Computed values

| Formula | System | Functional | Remark | Adsorption energy of the reacted state relative to the gas-phase molecule (negative if exothermic) [eV] |
|---|---|---|---|---|
| XeF2 on TiN(111) capped by 1 ML O in the N lattice sites of the next layer | coverage 1.08 per nm², reacted: split into Xe (unbound) and 2 × F (on Ti), 2 Xe-F bonds opened | r2SCAN+rVV10 | not checked against measurements; an idealized termination; other products may be lower | -7.16 |
| atomic F adsorbed on α-cristobalite SiO2(101) with 4.9 single silanols per nm² | coverage 0.61 per nm², reacted: HF (with H from the surface, unbound) | RPBE-D3//r2SCAN+rVV10 | the same calculation in r2SCAN+rVV10 missed its lab check; other products may be lower | -1.13 |